Task: estimate the DFT-r2SCAN result for monoclinic Zr₈CN₂ in C2/m, monoclinic.
Answer: lightness (L*) 76, redness (a*) -1, b* (CIELAB color) 3 and chroma (C*_ab) 3

Q: What does r²SCAN+rVV10 give for cubic Ca₃PI₃ in I4₁32, cubic?
A: The calculated E_g is 2.38 eV.